## InGaZnO4 in a low-density amorphous state at 5.53 g/cm³, Ga atom (neighbours O at 1.79, 1.82, 1.88 and 1.90 Å; nearest metal In at 2.96 Å; 3.01 Å from the defect) at interstitial H (charge +1; as a hydroxyl; nearest metals In at 2.6 Å, Ga at 2.6 Å, In at 3.0 Å, Ga at 3.0 Å and Zn at 3.5 Å)
r²SCAN ΔSCF results
remark: not checked against measurements; a learned potential made the glass; includes a lasting rearrangement of the glass; without the cell's charged background, about 0.2 eV higher per unit of positive charge
Ga 2p XPS binding energy shift vs. the mean over Ga atoms in the defect-free film: -0.13 eV

## wurtzite GaN, oxygen–arsenic complex (ON–AsN), charge +1, atom: Ga with 2 N at 1.91 Å, 1 O at 2.02 Å and 1 As at 2.25 Å, 2.0 Å from the defect
PBEsol ΔSCF on r²SCAN geometries results
remark: such values missed their lab check, which had only other elements
Ga 2p core-level binding energy shift from the defect-free crystal: 0.71 eV

## amorphous Ga2O3, Ga atom (neighbours O at 1.89, 1.92, 2.01 and 2.07 Å; H at 1.57 Å; nearest metal Ga at 2.92 Å; 1.57 Å from the defect) at an O vacancy holding one H (charge -1; as H on metal; the missing O was bonded to 3 Ga; nearest metals Ga at 1.7 Å, Ga at 1.9 Å, Ga at 2.2 Å, Ga at 2.7 Å and Ga at 3.2 Å)
r²SCAN ΔSCF results
remark: not checked against measurements; a learned potential made the glass; metals trap two of the electrons, and in HSE06 such forms are almost never as stable as charge +1; without the cell's charged background, about 0.2 eV higher per unit of positive charge
Ga 2p XPS binding energy shift vs. the mean over Ga atoms in the defect-free film: -0.05 eV

## amorphous indium gallium zinc oxide with an atomic ratio of In:Ga:Zn = 1:3:2, Ga atom (with a share of the trapped electrons; neighbours O at 1.89, 1.90 and 1.96 Å; nearest metal Ga at 2.49 Å; 2.37 Å from the defect) at interstitial H (charge -1; as a hydroxyl; nearest metals Zn at 2.3 Å, Ga at 2.4 Å, Ga at 2.4 Å, In at 2.8 Å and In at 3.2 Å)
LAK ΔSCF on r²SCAN geometries results
remark: not checked against measurements; a learned potential made the glass; metals trap two of the electrons, and in HSE06 such forms are almost never as stable as charge +1; includes a lasting rearrangement of the glass; without the cell's charged background, about 0.2 eV higher per unit of positive charge
Ga 2p XPS binding energy shift vs. the mean over Ga atoms in the defect-free film: 0.05 eV

## cubic GaAs, vacancy–nitrogen complex (VAs–NAs), charge -1, atom: Ga with 1 N at 2.11 Å, 2 As at 2.54 to 2.72 Å and 1 Ga at 2.86 Å, 2.1 Å from the defect
r²SCAN ΔSCF results
remark: such values missed their lab check, which had only other elements; one k-point can split like atoms by about 0.3 eV
Ga 2p core-level binding energy shift from the defect-free crystal: -0.31 eV
Ga 2p BE shift due to initial-state effects, relative to the perfect lattice: -0.27 eV
final-state contribution to the Ga 2p core-level shift relative to the perfect crystal: -0.04 eV